Calculated properties

Ga$_{2}$NCl, 2D sheet by PBEsol+D3(BJ) → IP 5.8 eV
MoWTe4, sheet by optB88-vdW → IP 4.3 eV
vanadium disulfide, 2D sheet, +0.75% uniaxial strain along the shortest lattice vector by PBE → IP 5.9 eV
ordered MoS$_{1.5}$Se$_{0.5}$, 2D sheet, -0.5% in-plane biaxial strain by PBEsol (remark: doubtful) → IP 5.5 eV
Sn$_{2}$NBr, 2D sheet, uniaxial ΔL/L$_{0}$ = +1.6% along the in-plane direction orthogonal to a shortest lattice vector by r2SCAN → IP 5.6 eV
TiSSe, 2D sheet, lattice fixed to that of SnSSe by PBEsol (remark: doubtful) → IP 5.9 eV
MoSe2, sheet by LDA → IP 5.6 eV
GeSc$_{2}$STe$_{3}$, 2D sheet by LDA (remark: doubtful) → IP 5.2 eV
gallium(II) sulfide, 2D sheet by PBE → IP 6.2 eV
tin disulfide, 2D sheet, +0.75% in-plane biaxial strain by PBE0@PBE → IP 7.7 eV
WSSe, sheet by PBEsol (remark: doubtful) → IP 5.8 eV
lead(II) oxide, 2D sheet by LDA → IP 5.1 eV